PBE+D3 gives ordered Cd0.5Mg0.5S [#156] (remark: doubtful: it includes the strain energy of another functional's geometry) an E_form of -1.1 eV atom⁻¹.
LDA gives W3VSe8 [#156] a net magnetic moment μ of 0.0 μB/atom.